{"compound": "monoclinic CrMn₂S₆", "space_group": "C2/m, no. 12", "method": "mBEEF", "magnetic moment [μB/atom]": 0.91}
{"compound": "orthorhombic CuLa₄Ru₃", "space_group": "Pmm2, no. 25", "method": "PBEsol", "volume per atom [Å³ per atom]": 22.7}
{"compound": "TeI4", "space_group": "I41/amd", "system": "+2.25% uniaxial strain along [001]", "method": "LDA", "remark": "doubtful", "hole conductivity effective mass (directional harmonic mean) [m_0]": 1.340}
{"compound": "KGa6", "space_group": "Pm-3m", "method": "vdW-DF2", "density of electronic states g(E) within roughly 0.2 eV on either side of the Fermi level [states/eV per atom]": 0.483}
{"compound": "cubic CrIr₃", "space_group": "Pm3̄m, no. 221", "system": "+2.25% [110]/[001] shear strain", "method": "PET-OMat-S (machine-learned potential)", "elastic strain energy [meV/atom]": 5.637, "τ_shear [GPa]": 5.731}
{"compound": "tetragonal RbSiTe₂", "space_group": "I4/mcm, no. 140", "method": "MS1", "density of electronic states g(E) within roughly 0.2 eV on either side of the Fermi level [states/eV per atom]": 0.287}
{"compound": "tetragonal CrTa₈", "space_group": "I4/mmm, no. 139", "method": "PBEsol", "elastic stiffness constant C33 [GPa]": 311.1, "elastic stiffness constant C44 [GPa]": 67.33, "ν_H": 0.353, "longitudinal wave speed c_L in a polycrystal [km/s]": 4.311, "transverse wave speed c_T in a polycrystalline solid [km/s]": 2.054, "Debye temperature (elastic) [K]": 267.6}
{"compound": "tetragonal Al₂CuPTe₂", "space_group": "I4̄m2, no. 119", "method": "PBEsol", "calculated bandgap energy [eV]": 0.64}